Simulation summary

Q: What does GGA-PBE give for lithium on the palladium site (LiPd) in Ag2PdO2 in C2/m (1 in 7)?
A: The unit-cell parameter a is 5.437 Å, the cell length b is 10.22 Å, the c-axis lattice parameter is 3.036 Å, the average nearest-neighbor distance at the 4-coordinate dopant site is 2.076 Å and the lattice volume change on a per-atom basis is -1.581 %.